Q: What does r²SCAN+SOC give for HfMo<sub>3</sub> (P4/mmm)?
A: The DOS near E<sub>F</sub> (about ±0.2 eV) is 0.729 states/eV per atom and the mean Fermi velocity ⟨v<sub>F</sub>⟩ is 6.018 10⁵ m/s.

Q: What does rSCAN give for WAlO<sub>4</sub> (Cmmm) (+3.6% equibiaxial strain in (010), other strain components zero)?
A: The DOS near E<sub>F</sub> (about ±0.2 eV) is 0.176 states/eV per atom, the energy relative to the unstrained structure is 49.62 meV atom⁻¹ and the average of the two in-plane principal stresses (tension taken as positive) is 20.93 GPa.

Task: estimate the r²SCAN+SOC result for Ru2Co2PtNi (P4/mmm).
Answer: DOS near E<sub>F</sub> (about ±0.2 eV) 0.976 states/eV per atom, maximum local spin moment 2.126 μ_B and largest single-atom μ<sub>orb</sub> (magnitude) 0.089 μ_B

Task: estimate the PBEsol+SOC result for ZrCoNiZn (F-43m).
Answer: DOS near E<sub>F</sub> (about ±0.2 eV) 0.841 states/eV per atom